Calculated properties

## the reaction Rh(acac)(CO)2* → Rh(CO)2* + acac* on Rh(211) precovered with 4.5 Si per nm², 1.78 nm² cell, acac: acetylacetonate
harmonic transition-state theory on r2SCAN+rVV10//rev-vdW-DF2 results
remark: the same calculation in rev-vdW-DF2 missed its lab check on clean surfaces' barriers; the saddle has no imaginary mode on a rigid slab; an earlier saddle may be higher; the slab's lower magnetic state isn't used; may be too fast, as any rise to the separated fragments isn't counted
log10(k1/s⁻¹), forward step, T = 200 °C: 3.0
log10(k1/s⁻¹), forward step, T = 300 °C: 4.7
log10(k1/s⁻¹), forward step, T = 400 °C: 5.8
log10 of the reaction probability per incident gas molecule at 300 °C: 0.0

## HCO(ads) → CO(ads) + H(ads) on the Ir(100) surface
harmonic transition-state theory on optB88-vdW//rev-vdW-DF2 results
remark: the same calculation in rev-vdW-DF2 missed its lab check on barriers; the saddle is mainly another motion than the bond's breaking
log10(k1/s⁻¹), forward step, T = 200 °C: 7.7
log10(k1/s⁻¹), forward step, T = 300 °C: 8.9
log10(k1/s⁻¹), forward step, T = 400 °C: 9.7
log10 of the reverse reaction rate per site in s⁻¹ at unit coverages and 300 °C: -1.5

## reaction Ru(PhEt)(chd)* → Ru(chd)* + PhEt* on Ru(10-15) precovered with 1.2 PhEt per nm², 1.69 nm² cell, PhEt: ethylbenzene, chd: 1,3-cyclohexadiene
harmonic transition-state theory on rev-vdW-DF2 results
remark: this method missed its lab check on clean surfaces' barriers; an adsorbate's ring lies on the surface, and has nearly left its metal; the saddle has no imaginary mode on a rigid slab; may be too fast, as any rise to the separated fragments isn't counted
log10(k1/s⁻¹), forward step, T = 200 °C: 7.2
log10(k1/s⁻¹), forward step, T = 300 °C: 8.2
log10(k1/s⁻¹), forward step, T = 400 °C: 9.0

## cyclo[C(CH₂O)CHCHCHCH]* → cyclo[C(CHO)CHCHCHCH]* + H* on Pt(111)
harmonic transition-state theory on optB88-vdW//rev-vdW-DF2 results
remark: the same calculation in rev-vdW-DF2 missed its lab check on barriers
log10(k1/s⁻¹), forward step, T = 200 °C: 10.5
log10(k1/s⁻¹), forward step, T = 300 °C: 11.0
log10(k1/s⁻¹), forward step, T = 400 °C: 11.3
log10 of the reverse reaction rate per site in s⁻¹ at unit coverages and 300 °C: 6.0